Calculated properties

Within OFR2, a neutral missing In atom (site 2 of 5) in In5AsSb4 [No. 8] (30-atom supercell, referenced to the pure elements) (remark: doubtful: it includes the strain energy of another functional's geometry) is found to have a formation enthalpy of 2.77 eV.

Within r2SCAN meta-GGA, a Cl-on-Te substitution in Y4As3Te [No. 194] (substituted fraction x = 1/6) is found to have an electronic density of states near the Fermi level (within about 0.4 eV) of 0.283 states/eV per atom.

Cs3La3Te5S [No. 8] was studied in PET-OMAD-S (machine-learned potential), where its VRH shear modulus G equals 11.27 GPa, its E_VRH equals 29.12 GPa, its maximum zone-centre phonon frequency ω_max of the modelled cell equals 195.6 cm^-1, its ΔH_mix relative to CsLaS2 (R-3m) and CsLaTe2 (R-3m) equals -11.25 meV atom⁻¹, its isotropic Poisson ratio (VRH) equals 0.292 and its polycrystalline P-wave velocity equals 2.740 km s⁻¹.

Within r2SCAN meta-GGA, an Au-on-Cd substitution (site 2 of 3) in MgCd7O8 [No. 156] (substituted fraction x = 1/21) is found to have a calculated largest E_g near the Fermi energy of 0.300 eV and a calculated E_LUMO − E_HOMO of 0.300 eV.

A P-on-Al substitution in chalcopyrite AgAlSe2 [No. 122] (substituted fraction x = 1/8) was studied in DFT (PBEsol), where its substitution energy E_sub equals 3.32 eV.

Within mBEEF, a Ta-on-As substitution in Cu3AsS4 [No. 215] (substituted fraction x = 1/4) (remark: doubtful: it includes the strain energy of another functional's geometry) is found to have a substitution energy E_sub of -2.76 eV.

Within r2SCAN+rVV10, the (11-20) surface of CsFeGaF6 [No. 149] (d_slab = 8.1 Å) is found to have a calculated E_g of 1.00 eV.

Within HSE06 hybrid DFT, Li2Cu2TiS4 [No. 121] is found to have a calculated largest E_g near the Fermi energy of 2.734 eV and a calculated E_LUMO − E_HOMO of 2.734 eV.

A Sn-on-In substitution (next to 3 Cu, 3 In and 8 Ni) in Ni5Cu3In4 [No. 156] (substituted fraction x = 1/12) was studied in HSE06 hybrid DFT, where its electronic density of states near the Fermi level (within about 0.4 eV) equals 0.361 states/eV per atom.

Within r2SCAN meta-GGA, Sb substituting for Te (site 2 of 3) in Zn4STe3 [R3m] (1 in 12) (remark: doubtful: the moment doesn't fit the electron count, so bands are partly filled on this k-mesh) is found to have a total spin moment per cell of 0.556 μ_B and a largest single-site spin moment (m_max) of 0.124 μ_B.

Within r2SCAN+rVV10+SOC, Ta5WRu6 [No. 71] is found to have an electronic density of states near the Fermi level (within about 0.4 eV) of 0.509 states/eV per atom.

Within r2SCAN meta-GGA, the (10-10) surface of ScAgGa [P-62m] (19.2 Å film) is found to have an E_vac − E_F of 3.92 eV.